Formula & Symmetry & System & Functional & Remark & Result & measured \\
\hline
H$_2$CdO$_2$ & P-3m1 & - & PET-OMAD-S+D3(BJ) (machine-learned potential) & - & lowest optical phonon at the zone centre (negative if imaginary) 242.4 cm⁻¹ & - \\
ordered In$_{0.25}$Ga$_{0.75}$P & R3m & - & GGA-PBEsol & - & lowest optical phonon at the zone centre (negative if imaginary) 49.92 cm⁻¹ & - \\
ordered Sn$_{0.5}$Ge$_{0.5}$O & P4/nmm & +0.75% biaxial strain in the (001) plane & rVV10 & - & lowest optical phonon at the zone centre (negative if imaginary) -81.74 cm⁻¹ & - \\
hexagonal WN & P-6m2 & -1% biaxial strain in the (0001) plane & DFT-LDA & - & lowest optical phonon at the zone centre (negative if imaginary) 490.6 cm⁻¹ & - \\
AlSb & Pmmn & -1.6% biaxial strain in the (100) plane & SevenNet-0 (machine-learned potential) & doubtful & lowest optical phonon at the zone centre (negative if imaginary) 115.0 cm⁻¹ & - \\
CeB6 & Pm-3m & +1% uniaxial strain along [111] & GGA-PBE & - & lowest optical phonon at the zone centre (negative if imaginary) 161.8 cm⁻¹ & - \\
VOs$_2$Al & Fm-3m & - & GGA-PBEsol & - & lowest optical phonon at the zone centre (negative if imaginary) 195.2 cm⁻¹ & - \\
YPO$_4$ & I4$_1$/amd & on the lattice of ScPO4 & GGA-PBEsol & - & lowest optical phonon at the zone centre (negative if imaginary) -108.3 cm⁻¹; mean electronic relative permittivity 3.428; long-wavelength refractive index (mean over directions) 1.851; birefringence (extraordinary less ordinary index) 0.081 & unstrained YPO4 (I41/amd): refractive index 1.72; unstrained YPO4 (xenotime, I41/amd): size of the birefringence 0.095 (at 589 nm) \\
Al3PAsSb & P3m1 & +1.5% shear strain between [0001] and [11-20] & GGA-PBEsol & - & lowest optical phonon at the zone centre (negative if imaginary) 51.28 cm⁻¹ & - \\
ordered Mg$_{0.75}$Zn$_{0.25}$ & Pm-3m & - & PET-OMat-S (machine-learned potential) & - & lowest optical phonon at the zone centre (negative if imaginary) 116.5 cm⁻¹ & - \\
SnSe & - & two-dimensional crystal, +2.25% biaxial strain in its plane & GGA-PBE & - & lowest optical phonon at the zone centre (negative if imaginary) 48.20 cm⁻¹ & - \\
ordered Cd$_{0.125}$Zn$_{0.875}$S & P3m1 & +1.8% shear strain between [0001] and [1-100] & r2SCAN meta-GGA & - & lowest optical phonon at the zone centre (negative if imaginary) 28.87 cm⁻¹; mean electronic relative permittivity 5.457; long-wavelength refractive index (mean over directions) 2.336 & - \\
ordered Ba$_{0.5}$Sr$_{0.5}$F$_2$ & P4/nmm & - & vdW-DF-cx & - & lowest optical phonon at the zone centre (negative if imaginary) 63.83 cm⁻¹ & - \\
MoRu & P-6m2 & -0.8% biaxial strain in the (0001) plane & PET-MAD-S 1.6 (machine-learned potential) & - & lowest optical phonon at the zone centre (negative if imaginary) 114.3 cm⁻¹ & - \\
Cd2AsCl & - & sheet & GGA-PBE & doubtful: the k-mesh, or the interpolation on it, may be too coarse & lowest optical phonon at the zone centre (negative if imaginary) 35.49 cm⁻¹ & - \\
NiAgCu2 & R3m & - & EAM (force field) & - & lowest optical phonon at the zone centre (negative if imaginary) 53.61 cm⁻¹ & - \\
PtS$_2$ & P-3m1 & -1.6% uniaxial strain along [1-100] & DFT-LDA & - & lowest optical phonon at the zone centre (negative if imaginary) 295.5 cm⁻¹ & - \\
CaMg$_2$Sb$_2$ & P-3m1 & - & GGA-PBE & - & lowest optical phonon at the zone centre (negative if imaginary) 74.77 cm⁻¹ & - \\
ordered In$_{0.5}$Ga$_{0.5}$S & - & two-dimensional crystal, on the lattice of InGaSe2 & GGA-PBEsol & - & lowest optical phonon at the zone centre (negative if imaginary) 54.21 cm⁻¹ & - \\
BaIn$_2$ & P4/nmm & -4.5% uniaxial strain along [110] & RPBE & - & lowest optical phonon at the zone centre (negative if imaginary) 44.80 cm⁻¹ & - \\
ordered AlSe$_{0.5}$S$_{0.5}$ & - & two-dimensional crystal, +2% biaxial strain in its plane & PET-OMat-S (machine-learned potential) & - & lowest optical phonon at the zone centre (negative if imaginary) 40.83 cm⁻¹ & - \\
Al2PAs & R3m & - & SevenNet-l3i5 (machine-learned potential) & - & lowest optical phonon at the zone centre (negative if imaginary) 63.80 cm⁻¹ & - \\
anatase-type ZrO2 & I41/amd & +1.5% uniaxial strain along [001] & GGA-PBEsol & - & lowest optical phonon at the zone centre (negative if imaginary) 119.6 cm⁻¹; mean electronic relative permittivity 4.471; long-wavelength refractive index (mean over directions) 2.114; birefringence (extraordinary less ordinary index) -0.048 & unstrained ZrO2 (baddeleyite, P21/c): size of the birefringence 0.07 (greatest minus least index); unstrained ZrO2 (cubic, Fm-3m): refractive index 2.1503 (at 643.847 nm, 298 K, yttria-stabilised cubic zirconia); unstrained ZrO2 (phase not stated): electronic permittivity 4.8 (refractive index squared) \\
LiAlPb$_2$O$_6$ & Pmm2 & - & SevenNet-0 (machine-learned potential) & - & lowest optical phonon at the zone centre (negative if imaginary) -189.9 cm⁻¹ & - \\